Task: estimate the HSE06 result for Ge₅Si₁₀C (P3m1) (+2% biaxial strain parallel to (0001)).
Answer: calculated band gap 0.00 eV

Q: What does HISS give for CuAg (P2₁/m)?
A: The calculated band gap is 0.00 eV.

Task: estimate the HSE06 result for Ag₂SiSe₃ (Cmc2₁).
Answer: calculated band gap 1.59 eV

Q: What does HSE06 give for Ag2SiS3 (P21/c) (+3% uniaxial strain along [010], other dimensions held)?
A: The calculated band gap is 2.52 eV.

Task: estimate the HSE06 result for BaY₂N₂ (I4/mmm).
Answer: calculated band gap 0.18 eV

Experimentally, unstrained Mg3P2 (Ia-3) has a band gap of 1.6 eV (approximate value).
Task: estimate the DD-PBE0 result for Mg₃P₂ (C2/m) (-1.6% biaxial strain parallel to (001)).
Answer: calculated band gap 1.95 eV

Task: estimate the OFR2 result for CoNi₃Ge₂ (P3m1).
Answer: calculated band gap 0.00 eV

Q: What does WC give for TaMoN₂ (Pmma)?
A: The calculated band gap is 0.00 eV.

Q: What does SCAN+rVV10 give for Pb₄CdS₃Se₂ (R3m) (+0.75% biaxial strain parallel to (11-20))?
A: The calculated band gap is 0.72 eV.

Q: What does r²SCANh give for InWN3 (Pmc21) (+3% biaxial strain in the (001) plane, other dimensions held)?
A: The calculated band gap is 1.79 eV.

Q: What does PBEsol give for alpha-Zn₂V₂O₇?
A: The calculated band gap is 2.46 eV.

Q: What does r2SCAN give for LaNa₂BiS₄ (P2/m)?
A: The calculated band gap is 2.23 eV.

Task: estimate the LDA result for Cd₂TeCl₂ (P-3m1).
Answer: calculated band gap 0.00 eV

Task: estimate the DSH result for C₂H₁₂Ga₂N₂ (P2₁/c) (pressurized to 8 GPa).
Answer: calculated band gap 6.70 eV

Task: estimate the HSE06+D3(BJ) result for C₁₃H₁₇Cl₂N₅O₂Pt (P-1).
Answer: calculated band gap 2.59 eV

Task: estimate the LAK result for Ga₅InN₆ (Pmm2).
Answer: calculated band gap 1.80 eV